Within r²SCAN, La$_2$AlS (space group Cmcm) is found to have a shear modulus of 21 GPa and a Young's modulus E of 56 GPa. MgZrMo3O12 (space group Pna21) was studied in r²SCAN, where its shear modulus equals 24 GPa and its Young's modulus E equals 57 GPa. Sc$_{11}$CrW$_{12}$O$_{48}$ (space group P2/m) was studied in r2SCAN+U, where its shear modulus equals 103 GPa and its Young's modulus E equals 267 GPa. Within GGA-PBEsol, Y$_3$Ga$_5$O$_{12}$ (space group Ia$\bar{3}$d) is found to have a shear modulus of 84 GPa and a Young's modulus E of 217 GPa. Experimentally, Y3Ga5O12 (Ia-3d) has a shear modulus of 92 GPa (garnet, single crystal, average from measured elastic constants, Brillouin scattering) and a Young's modulus of 235 GPa (garnet, single crystal, average from measured elastic constants, Brillouin scattering). Within r²SCAN, double perovskite Ca$_2$ScSbO$_6$ is found to have a shear modulus of 95 GPa and a Young's modulus E of 239 GPa. Fe5Pd7 (space group P4/mmm) was studied in r²SCAN, where its shear modulus equals 67 GPa and its Young's modulus E equals 179 GPa. Within r2SCAN+rVV10, SbSe (space group P$\bar{3}$m1) is found to have a shear modulus of 21 GPa and a Young's modulus E of 52 GPa. Pd48GaP15 (space group Cm) was studied in r²SCAN, where its shear modulus equals 32 GPa and its Young's modulus E equals 90 GPa. Within r²SCAN, Sc3AlC4 (space group Immm) is found to have a shear modulus of 136 GPa and a Young's modulus E of 323 GPa. Y$_{16}$Si$_{31}$P (space group Fmm2) was studied in r²SCAN, where its shear modulus equals 37 GPa and its Young's modulus E equals 96 GPa. Within r²SCAN, La$_3$AsS$_3$ (space group P2$_1$3) is found to have a shear modulus of 39 GPa and a Young's modulus E of 99 GPa. Within r²SCAN, Sc$_8$MgC$_5$ (space group C2/m) is found to have a shear modulus of 52 GPa and a Young's modulus E of 132 GPa. ScZr$_8$Nb$_7$C$_{16}$ (space group P$\bar{1}$) was studied in GGA-PBEsol, where its shear modulus equals 195 GPa and its Young's modulus E equals 471 GPa. Within r²SCAN, half-Heusler CuCdSb is found to have a shear modulus of 28 GPa and a Young's modulus E of 75 GPa. Within r²SCAN, HfTaSe (space group P4/nmm) is found to have a shear modulus of 41 GPa and a Young's modulus E of 100 GPa. Within r²SCAN, BiNi$_2$ScO$_6$ (space group R3) is found to have a shear modulus of 76 GPa and a Young's modulus E of 199 GPa. double perovskite NiMnSc$_2$O$_6$ was studied in r2SCAN+U+rVV10, where its shear modulus equals 97 GPa and its Young's modulus E equals 253 GPa. Within r²SCAN, BaTiGe3O9 (space group P-6c2) is found to have a shear modulus of 47 GPa and a Young's modulus E of 123 GPa. Within r2SCAN+rVV10, SrMg$_5$Pt$_2$ (space group Immm) is found to have a shear modulus of 25 GPa and a Young's modulus E of 65 GPa. Within r²SCAN, Sc6MnRu5 (space group Immm) is found to have a shear modulus of 56 GPa and a Young's modulus E of 148 GPa. SrMg5Si2 (space group Immm) was studied in r2SCAN+rVV10, where its shear modulus equals 39 GPa and its Young's modulus E equals 91 GPa. Li$_2$MnZr$_6$Cl$_{15}$ (space group I4/mmm) was studied in r2SCAN+rVV10, where its shear modulus equals 22 GPa and its Young's modulus E equals 54 GPa. Within r²SCAN, Cr3S4-type FeTi$_2$S$_4$ (space group C2/m) is found to have a shear modulus of 51 GPa and a Young's modulus E of 123 GPa. Li$_8$TaNb$_7$O$_{24}$ (space group R3) was studied in r²SCAN, where its shear modulus equals 41 GPa and its Young's modulus E equals 106 GPa. Within GGA-PBEsol, Ti$_2$N (space group Cmcm) is found to have a shear modulus of 74 GPa and a Young's modulus E of 192 GPa. Within r2SCAN+rVV10, KGe$_2$N$_3$ (space group Cmc2$_1$) is found to have a shear modulus of 88 GPa and a Young's modulus E of 224 GPa. Within r²SCAN, Nb$_4$VGe$_3$ (space group I4/mcm) is found to have a shear modulus of 107 GPa and a Young's modulus E of 270 GPa. Within r²SCAN, ErSiH (space group Cmcm) is found to have a shear modulus of 65 GPa and a Young's modulus E of 159 GPa. Within r²SCAN, InRu$_2$O$_6$ (space group P321) is found to have a shear modulus of 97 GPa and a Young's modulus E of 255 GPa. Within r²SCAN, Ru$_3$Pt (space group P$\bar{6}$m2) is found to have a shear modulus of 148 GPa and a Young's modulus E of 384 GPa. Within r²SCAN, rock-salt ThAs is found to have a shear modulus of 51 GPa and a Young's modulus E of 132 GPa. Tb$_2$SbSe (space group Pmmn) was studied in r2SCAN+rVV10, where its shear modulus equals 45 GPa and its Young's modulus E equals 113 GPa.